DFT results

At the r2SCAN+rVV10 level, monoclinic Th6As2P3S (space group C2/m) shows a DOS-weighted average of E − EF over occupied As 4p states of -3.10 eV, a P 3p orbital occupancy per atom of 3.6, a DOS-weighted average of E − EF over occupied P 3p states of -3.35 eV, a S 3p orbital occupancy per atom of 4.4 and a DOS-weighted average of E − EF over occupied S 3p states of -5.09 eV.
According to r2SCAN+rVV10, CaYTeSe (space group R3m) has a DOS-weighted average of E − EF over occupied Se 4p states of -4.90 eV.
At the DFT (r2SCAN) level, tetragonal Ni4La2GeP3 (space group P4mm) shows a DOS-weighted average of E − EF over occupied Ge 4s states of -9.13 eV, a Ge 4p orbital occupancy per atom of 2.9, a DOS-weighted average of E − EF over occupied Ge 4p states of -3.50 eV, a P 3p orbital occupancy per atom of 3.7 and a DOS-weighted average of E − EF over occupied P 3p states of -4.46 eV.
At the DFT (r2SCAN) level, hexagonal Cu9Mn3La2As7 (space group P-6) shows a DOS-weighted average of E − EF over occupied Cu 3d states of -3.62 eV, an As 4s orbital occupancy per atom of 1.6, a DOS-weighted average of E − EF over occupied As 4s states of -12.12 eV, an As 4p orbital occupancy per atom of 4.2 and a DOS-weighted average of E − EF over occupied As 4p states of -4.27 eV.